Computed values

optB88-vdW//rev-vdW-DF2 gives CH3CN* → CH2CN* + H* on the Ni/Si-terminated NiSi(010) surface (lattice parameters b < a < c) (remark: not checked against measurements) a reaction energy (each species adsorbed separately) of 0.18 eV.
r2SCAN+rVV10//rev-vdW-DF2 predicts that O transfer from adsorbed HCOOH to the surface, leaving adsorbed CHOH, on Ru(0001) already bearing 1.9 MeCp ligands per square nanometer (slab cell with a surface area of 1.59 nm²) (remark: the same calculation in rev-vdW-DF2 missed its lab check on clean surfaces' barriers; any barrier to entering the layer is left out) has an energy of the transition state relative to the gas-phase reactant of -0.27 eV.
rev-vdW-DF2 predicts that the band of the Si-O stretch of OH bonded to Ru and Si (one mode per cell) at the reacting site after the step O-H* + Ru(EtCp)(dmpd) → O-Ru(dmpd)* + EtCpH (dmpd = 2,4-dimethylpentadienyl) on SiO2(101) (α-cristobalite, 4.9 single silanols/nm²) (1.6 nm² per periodic cell) (remark: the product may have lower forms) has a mean length of the stretching bonds of 1.667 Å.
rev-vdW-DF2 predicts that the reaction SiFI3* → SiI3* + F* on Si-terminated ZrSi2(021) (axes c < a < b) (remark: this method missed its lab check; the path may rise further; only an estimate, as no saddle converged; further bonds break past the saddle) has an activation barrier from the adsorbed reactant of 0.01 eV and an energy of the transition state relative to the gas-phase reactant of -0.81 eV.
r2SCAN+rVV10 gives the band of the rock of CH3 bonded to Ga (the 2nd highest in wavenumber of 3 such; 2 modes per cell) at the reacting site after the step GaMe3 → GaMe2* + Me* on pristine Ir(111) (1.0 nm² per periodic cell) (remark: not checked against measurements; the product may have lower forms) an infrared intensity (per cell, field normal to the surface) of 0.1 km/mol.
r²SCAN gives a Ga atom (bonded to 5 O at 1.84 to 2.03 Å) in amorphous In-Ga oxide (In:Ga = 2:1) (defect-free, quenched sample 3) (remark: such values missed their lab check; a learned potential made the glass) a quadrupole coupling C_Q of ⁷¹Ga of -16.6 MHz and a field-gradient asymmetry η of 0.48.
LAK on r2SCAN geometries predicts that an O atom (bonded to 1 Ga and 2 Zn; 3.98 Å from the defect) at an O vacancy (charge +2; the missing O was bonded to 2 Ga and 1 Zn; nearest metals Ga at 3.0 Å, Zn at 3.0 Å, Ga at 3.0 Å, Ga at 3.0 Å and Ga at 3.7 Å) in amorphous ternary oxide containing gallium and zinc in a mole ratio of 1 to 1 (remark: such values missed their lab check; a learned potential made the glass; includes a lasting rearrangement of the glass) has a quadrupole coupling C_Q of ¹⁷O of 4.22 MHz.
r²SCAN gives m-phase Hf0.25Zr0.75O2 (P21/c) with a titanium content of 6.25% of all cations (zero pressure, one Zr23Hf7Ti2O64 SQS) (remark: not checked against measurements) a mean optical permittivity of 4.89.
RPBE//rev-vdW-DF2 predicts that SiF2I2* dissociation to SiF2I* + I* on the CoSi2(110) surface exposing both Co and Si (remark: not checked against measurements) has a reaction energy (each species adsorbed separately) of -1.33 eV.
r2SCAN+rVV10 predicts that tetragonal (P42/nmc) HfO2 with Sr on 3.12% of the cation sites, compensating vacancies on 1.56% of the O sites and uncompensated vacancies on 1.56% of the O sites (stress-free, one quasi-random Hf31SrO62 cell) (remark: the tetragonal cell is distorted, and is tetragonal only on average) has a mean Born effective charge of Sr of 2.62 e, a mean Born effective charge of Hf of 5.15 e and a mean Born effective charge of O of -2.62 e.
PBEsol on rescaled r2SCAN geometries gives a freestanding 1.17-nm-thick (001)-oriented thin film of tetragonal tantalum arsenide TaAs in #109 (8-atomic-layer slab, asymmetric termination, ordered N adsorption on the Ta-terminated top side at a coverage of 8.4 × 10¹⁴ atoms/cm²) (remark: not checked against measurements) an adsorption energy per N atom (against ½ N2, negative if bound, without zero-point energy) of -1.51 eV.
r2SCAN+rVV10 gives a slab model of the orthorhombic Pca21 Hf0.5Zr0.5O2 (100) surface (free-standing, 6 cation layers) (polar c axis, alternate Hf and Zr layers, 1 × 2 in-plane cell, bare surfaces, 2 Dy-for-Hf substitution and 1 O vacancy per 51 Å² cell, dopants in the outermost cation plane at the face that had the lower vacuum level before doping) (remark: not checked against measurements; the doped film is only metastable) a mean effective coordination number of Dy of 5.0, a mean bond length of Dy of 2.231 Å, a mean Bader charge of Dy of 2.10 e, a shortest distance from Dy to Dy of 4.30 Å, a shortest distance from Dy to O vacancy of 2.50 Å and a mean change in the bond vectors far from the dopants of 0.02 Å.
PBE0-D3(BJ)/SMD//B3LYP-D4 with no outer waters predicts that the aqueous conversion of [Bi(C2H4NO2)(OH)(H2O)3]⁺ (pentagonal pyramidal, singlet, ligand bound by 1 amine N and 1 carboxyl O) to [Bi(C2H4NO2)(OH)(H2O)]⁺ (seesaw, singlet, ligand bound by 1 amine N and 1 carboxyl O) (balanced by liquid water; ligand, in any protonation state: glycinate) (remark: not checked against measurements) has a standard Gibbs energy change at 25 °C of -3.0 kJ/mol.
PBEsol predicts that a Ni monomer on Ag(110) (remark: the same calculation in r2SCAN+rVV10 missed its lab check on metal adatoms; the adatom is metastable, as it's lower once it enters or rearranges the surface) has an adsorption energy from the free atom (negative if bound) of -3.894 eV.
r2SCAN+rVV10//rev-vdW-DF2 predicts that the reaction Co(tmeda)Cl2* → Co(tmeda)Cl* + Cl* on Co/Si-terminated CoSi(100) precovered with 5.1 CH3 per nm² (1.56 nm² cell, tmeda: tetramethylethylenediamine) (remark: the same calculation in rev-vdW-DF2 missed its lab check on clean surfaces' barriers; the energy of spin polarization is rev-vdW-DF2's; the barrier may be too high, as the path starts above the reactants' lowest state; the slab's lower magnetic state isn't used; may be off by tenths of an eV, from the treatment of spin) has an activation barrier from the adsorbed reactant of 1.01 eV.
B3LYP-D4/C-PCM gives the first intermediate in the aqueous cleavage of the Ti-O bond of TiF3-OSi(OH)3 (a cluster model of a silicate of Ti) by HCl (3 further explicit waters, etchant at 1 mol/L, its parts already together, a path on which the metal first binds the new group; at this point: with the bond whole and a new group other than water on the metal) a Ti-O distance (bond to the leaving group) of 1.812 Å, a Ti-Cl distance (new bond) of 2.535 Å and an angle between the new bond and the bond to the leaving group of 89 degrees.